Calculated properties

Crystal, Symmetry, System, Method, Remark, E_f (close antisite pair) [eV]
Zn4B6O12Se, I-43m, "B and Zn on each other's sites, charge: 0", DFT-r2SCAN, "ends as another defect, in which an exchanged atom lies far from the site that it was given", 3.12
Ni4GeSi3, P21/m, "Ge and Si on each other's sites, charge: 0", DFT-r2SCAN, -, -0.03
1T-hafnium disulfide, "P3̄m1, no. 164", "Hf–S exchange defect, charge: 0", r2SCAN+rVV10, "ends as another defect, in which an exchanged atom lies far from the site that it was given", 10.06
MnH2CPO6, C2/m, "C and O on each other's sites, charge: 0", r2SCAN+U, "ends as another defect, in which an exchanged atom lies far from the site that it was given", 4.90
ε-InNi, "P6/mmm, no. 191", "In–Ni exchange defect, charge: 0", DFT-r2SCAN, -, 2.18
orthorhombic PdSr₂O₃, "Immm, no. 71", "Pd–Sr exchange defect, charge: 0", DFT-r2SCAN, "ends as another defect, in which an exchanged atom lies far from the site that it was given", 4.55
tetragonal Cu₂LaGe₂, "I4/mmm, no. 139", "Cu–Ge exchange defect, charge: 0", DFT-r2SCAN, -, 1.40
Cr3GaN, P-4m2, "Cr and Ga on each other's sites, charge: 0", DFT-r2SCAN, -, 2.32
double perovskite MoNiBa₂O₆, -, "Mo–Ni exchange defect, charge: 0", r2SCAN+U, -, 2.91
Ti2AlC, R-3m, "Al and Ti on each other's sites, charge: 0", DFT-r2SCAN, -, 2.42
chalcopyrite silver aluminum selenide, "I4̄2d, no. 122", "Ag–Al exchange defect, charge: 0", DFT-r2SCAN, -, 1.82
La6MnGe2S14, P3, "Ge and Mn on each other's sites, charge: 0", DFT-r2SCAN, -, 2.00